At the r2SCAN meta-GGA level, orthorhombic Ca6Pd2Bi (Immm, No. 71) shows a resistivity times mean free path along worst axis of 55.2 ×10⁻¹⁶ Ω m². According to r2SCAN meta-GGA, Mg6Cu16Si7-type Nb6Ni16Ge7 has a plasma frequency of 1.80 eV, a rms Fermi velocity of 1.58 ×10⁵ m/s and a resistivity times mean free path of 26.8 ×10⁻¹⁶ Ω m².